## Ca3 Pb2 Pd2 (space group Pbcm)
r²SCAN results
ΔE for the lowest-energy site swap of two unlike atoms: 1.12 eV

## Ge2 Th1 (space group Cmcm)
r²SCAN results
ΔE for the lowest-energy site swap of two unlike atoms: 2.94 eV

## ilmenite-type CuVO₃ (space group R3̄)
r²SCAN results
ΔE for the lowest-energy site swap of two unlike atoms: 1.80 eV

## Co2 In1 Mn1 (space group Fm3̄m)
r²SCAN results
ΔE for the lowest-energy site swap of two unlike atoms: 0.57 eV

## Ga8 Ni1 Zr2 (space group P4/mmm)
r²SCAN results
ΔE for the lowest-energy site swap of two unlike atoms: 1.76 eV

## Al1 Cd1 Sb1 Te1 (space group Pmn2₁), elements: metals
r²SCAN results
ΔE for the lowest-energy site swap of two unlike atoms: 0.55 eV

## Cr3Si-type Mo₃Si
r²SCAN results
ΔE for the lowest-energy site swap of two unlike atoms: 3.24 eV

## Ba1 Ga1 N1 (space group P4/nmm), elements: metals
r²SCAN results
ΔE for the lowest-energy site swap of two unlike atoms: 2.39 eV

## Ga3 Ni5 (space group Cmmm)
r²SCAN results
ΔE for the lowest-energy site swap of two unlike atoms: 0.79 eV

## Fe11Rh5 (space group P4/mmm)
r²SCAN results
ΔE for the lowest-energy site swap of two unlike atoms: -0.11 eV

## La2 Ru2 Y3 (space group C2/m)
r²SCAN results
ΔE for the lowest-energy site swap of two unlike atoms: 0.09 eV

## Hg1 O6 Sb2 (space group P3̄1m)
r²SCAN results
ΔE for the lowest-energy site swap of two unlike atoms: 4.87 eV

## RbGdMo2O8 (space group Pbcn)
r²SCAN results
ΔE for the lowest-energy site swap of two unlike atoms: 2.93 eV

## MgAg5Zn4 (space group P4/mmm)
r²SCAN results
ΔE for the lowest-energy site swap of two unlike atoms: -0.02 eV

## Hf3 Mg1 N1 (space group Pm3̄m)
r²SCAN results
ΔE for the lowest-energy site swap of two unlike atoms: 0.30 eV

## Cu2CdGeTe3Se (space group Cm)
r²SCAN+rVV10 results
ΔE for the lowest-energy site swap of two unlike atoms: 0.26 eV

## Ge1 Mn1 Y1 (space group Pnma)
r²SCAN results
ΔE for the lowest-energy site swap of two unlike atoms: 2.29 eV

## Al9 Mn3 Sr1 (space group C2/m)
r²SCAN results
ΔE for the lowest-energy site swap of two unlike atoms: 0.15 eV

## TaCu2 (space group P6/mmm)
r²SCAN results
ΔE for the lowest-energy site swap of two unlike atoms: 2.41 eV

## Fe6 Ge6 Nb1 (space group P6/mmm)
r²SCAN results
ΔE for the lowest-energy site swap of two unlike atoms: 2.36 eV

## Au2 Cu1 Sr3 (space group Pnma)
r²SCAN results
ΔE for the lowest-energy site swap of two unlike atoms: 0.36 eV

## Ge1 N1 Ti2 (space group P6₃/mmc)
r²SCAN results
ΔE for the lowest-energy site swap of two unlike atoms: 4.78 eV

## Cu1 In1 Se2 (space group P4̄m2), elements: metals
r²SCAN results
ΔE for the lowest-energy site swap of two unlike atoms: 0.74 eV

## T1-Mo₅Si₃
r²SCAN results
ΔE for the lowest-energy site swap of two unlike atoms: 2.45 eV